DFT results

With HSE06, we obtain for W2IrRh in Cmmm (remark: doubtful: it includes the strain energy of another functional's geometry) a ΔHf of -0.28 eV/atom.
Calculations on CaZnAsF in P4/nmm with PET-OMAD-S (machine-learned potential) yield a bulk modulus B0 of 63 GPa.
With PBEsol, we obtain for MgAg2SiTe4 in I-42m (-1% biaxial strain in the (100) plane) a strain energy per atom of 0.782 meV per atom and an average of the two in-plane principal stresses (tension taken as positive) of -0.413 GPa.
With r2SCAN+rVV10, we obtain for TiCo2Pt in P4/mmm (-2.25% biaxial strain in the (001) plane) (remark: doubtful) a total magnetic moment per atom of 0.47 μB per atom.